DFT results

compound  symmetry  system  functional  remark  effective mass of electrons [m0]  experimental value
C23H12F3NO6S4  P-1  -  MS-B86bl  -  5.18  -
PbZnSSe  R3m  pressure: 0.5 GPa  r2SCAN+rVV10  -  0.66  -
AsGaO3  P4mm  -  rev-vdW-DF2  -  0.32  -
Na2Li2CaBi2  R-3m  -  optB88-vdW  -  0.06  -
SnFBr  P2_1/m  -  HSE  -  0.29  -
Al3N2As  Cmc2_1  biaxially strained by +2.25% in the (001) plane  HSE  -  0.32  -
C2H4Sb4  Cc  -  r2SCAN+D3(BJ)  -  0.51  -
ScGe3S6H3  R3m  -  r²SCAN  -  0.69  -
HfPdPb  F-43m  -  GGA-PBEsol  doubtful: the gap is so narrow that the bands may be inverted  0.48  -
AgCuBi2O2Se2  P-4m2  -  AM05  doubtful: the gap is so narrow that the bands may be inverted  0.11  -
chalcopyrite cadmium tin phosphide  I-42d  applied [110]–[001] shear of +5.4%  HSE  -  0.08  unstrained CdSnP2 (I-42d): electron mass 0.035 m_e (density-of-states)
Si3H12AlN  R3m  -  rVV10  -  1.12  -
carbon ditelluride  P4_2/mnm  -  rVV10  -  0.57  -
C3I3N3  R-3c  pressure: 4.5 GPa  HSE06+D3  -  0.79  -
delafossite silver aluminum oxide  R-3m  +1.5% uniaxial strain parallel to [11-20]  DFT-LDA  -  0.51  -
Cd3BeS2Te2  Pm  biaxially strained by -1.5% in the (001) plane  GGA-PBEsol  -  0.12  -